DFT results

The (010) surface of La6BiSe5 [C2/m] (6.5 Å film) was studied in HSE06, where its near-Fermi-level density of states (DOS, window half-width ≈ 0.2 eV) equals 0.447 states/eV per atom. Within r2SCAN, a neutral S vacancy (site 2 of 3) in SrYBS4 [P21/m] (28-atom cell, from the pure elements) is found to have a defect formation energy of 4.02 eV. Within HSE06, the (110) facet of CuAu₂Ta [P4/mmm] (thickness t = 4.1 Å) (remark: doubtful: it includes the strain energy of another functional's geometry) is found to have a surface energy σ of 1.60 J/m^2. Co₈Ir₂AlTi [P4̄m2] was studied in WC, where its near-Fermi-level density of states (DOS, window half-width ≈ 0.4 eV) equals 1.260 states/eV per atom, its spin polarisation of the electronic states near the Fermi level equals -56.71 % and its maximum atom-resolved spin moment equals 1.572 Bohr magnetons. Within r2SCAN, Ag_Au in Au₃FrSe₂ [P3̄m1] (1/18 substitution) is found to have a lattice parameter along the a axis of 6.466 Å, a cell length c of 5.403 Å, an average of the 2 shortest interatomic distances from the doping site of 2.513 Å and an atomic volume change ΔΩ/Ω_0 of 0.083 %. Within PBEsol, neutral Vac_Hg (site 1 of 5) in Hg₅MgSeTe₅ [P1] (36-atom supercell, referenced to the pure elements) is found to have a defect formation energy of 1.60 eV. Within HSE06, the (100) surface of Y2Pd2Ga [P4/mbm] (11.2 Å film) is found to have a near-Fermi-level density of states (DOS, window half-width ≈ 0.2 eV) of 0.456 states/eV per atom. The (001) surface of SiSn [Fmmm] (21.9 Å film, hydrogen-capped) was studied in PBEsol, where its near-Fermi-level density of states (DOS, window half-width ≈ 0.2 eV) equals 0.071 states/eV per atom and its surface energy γ relative to the bulk crystal and gas-phase H₂ equals 0.738 J/m^2. The (010) surface of InGa3N2As2 [Cm] (7.2 Å film) was studied in r²SCAN+D3(BJ), where its surface energy σ equals 0.07 J/m^2. A sheet of ScSbSe3 [P21/m] (1 layer) was studied in vdW-DF-C09, where its electron affinity χ equals 4.66 eV. Within HISS, the (110) facet of Ga₃ZnCo₄ [P4/mmm] (thickness t = 8.0 Å) is found to have a net spin moment of 0.80 μ_B/atom. Ga8S8Te3Se [Pmm2] was studied in PET-OMat-S (machine-learned potential), where its volume per atom equals 26.7 A^3/atom. Within mTASK, CoBaTe₂O₈ [C2/m] is found to have a maximum atom-resolved spin moment of 2.818 Bohr magnetons. Within r2SCAN, PbPd₃ [R3̄m] is found to have a near-Fermi-level density of states (DOS, window half-width ≈ 0.4 eV) of 0.441 states/eV per atom. Neutral Vac_Hf (next to 3 Se and 3 Te) in a sheet of HfSeTe (27-atom supercell, referenced to the pure elements) was studied in r2SCAN, where its defect formation energy equals 5.71 eV. Within vdW-DF2, a neutral In vacancy (11-fold site) in ZrIrIn5 [P4/mmm] (28-atom cell, from the pure elements) (remark: doubtful: it includes the strain energy of another functional's geometry) is found to have a defect formation energy of -0.71 eV. The (100) facet of ZnSr₂Sb₂ [Cmc2₁] (thickness t = 6.9 Å) was studied in PBEsol, where its electron affinity χ equals 3.41 eV. Within PET-MAD-S 1.6 (machine-learned potential), TaZr₃Si₂ [Fmm2] (remark: without LO-TO splitting) is found to have a highest phonon wavenumber at q = 0 (without LO–TO splitting) of 347 cm-1. Within r2SCAN, neutral Ru_Cr in CoRu₂Cr [P4/mmm] (32-atom supercell, referenced to the pure elements) (remark: doubtful) is found to have a defect formation energy of 0.49 eV. The (101) facet of alpha-cuprous aluminum tetrabromide (thickness t = 5.0 Å) was studied in HSE06, where its surface energy σ equals 0.05 J/m^2. Within HSE06, neutral Vac_O (next to 2 Mg and 4 Zn) in ordered Mg₀.₂₅Zn₀.₇₅O [P2₁/m] (32-atom supercell, referenced to the pure elements) (remark: doubtful: it includes the strain energy of another functional's geometry) is found to have a defect formation energy of 5.04 eV. Within HSE06, Ag2CdSiSSe3 [Cm] is found to have a calculated band-gap energy of 1.46 eV. Within MS-PBEl, Ag₅Sc [P4/mmm] is found to have a near-Fermi-level density of states (DOS, window half-width ≈ 0.4 eV) of 0.405 states/eV per atom. V₂Se [P4/nmm] was studied in HISS+SOC, where its calculated band-gap energy equals 0.00 eV.